Calculated properties

Crystal, System, Method, Remark, Core-level F 1s binding-energy shift (relative to F bonded to W in gaseous WF6) [eV], Initial-state part of the F 1s shift (relative to F bonded to W in gaseous WF6) [eV], Final-state (screening) part of the F 1s shift (relative to F bonded to W in gaseous WF6) [eV]
bare monoclinic-phase HfO₂ (1̄11) substrate, "F atom (bonded to 2 Hf of the surface; F-surface Hf 2.11 to 2.14 Å) of the adsorbed product of the step WF5* → WF4* + F* (earlier: WF6 dissociates at its bond to F), coverage 0.76 per nm²", r2SCAN ΔSCF on r2SCAN+rVV10 geometries, not checked against measurements; the product may have lower forms, -2.95, -1.77, -1.18